Calculated properties

| crystal | space group | case | functional | remark | result |
|---|---|---|---|---|---|
| SnMgAs<sub>2</sub> | #160 | +0.75% uniaxial strain along [11-20] | PBEsol | doubtful: the k-mesh, or the interpolation on it, may be too coarse | density of states within about 0.2 eV of the Fermi level 0.076 states/eV per atom |
| GaSbO4 | P3121 | - | MACE-MPA-0 (machine-learned potential) | without LO-TO splitting | top optical phonon 792 cm⁻¹ |
| In<sub>2</sub>CN | #166 | - | LDA | - | bulk modulus 156 GPa |
| CsCl-type RuZr | - | at 2 GPa | PBEsol | doubtful | mean Fermi velocity 6.437 10⁵ m/s |
| CuPt-ordered Ga<sub>0.5</sub>Al<sub>0.5</sub>As | #160 | - | HSE06@PBE | - | calculated smallest direct gap 1.606 eV |
| SnSiO4 | Cc | +1.2% uniaxial strain along [010] | PBEsol | - | mean electron mass 0.55 electron masses |
| Ge3N4 | P31c | -0.8% biaxial strain in the (0001) plane | PBE | - | strain normal to the (0001) plane 0.492 % |
| Al<sub>3</sub>ScO<sub>6</sub> | #146 | -0.5% biaxial strain in the (0001) plane | PBEsol | - | lattice constant a 4.896 Å; lattice constant c 13.27 Å; density 4.013 g/cm³; mean distance to the nearest neighbour 1.882 Å; shortest distance from O to its first shell of neighbours 1.856 Å; longest distance from O to its first shell of neighbours 2.198 Å |